Compound	Space group	System	Theory	Result
monoclinic Cd2HgSSeTe	#5	-	MS2	computed E_gap 0.26 eV
orthorhombic Al5Pd6 (001) surface	#71	12.9 Å film	HISS	E_vac − E_F 4.89 eV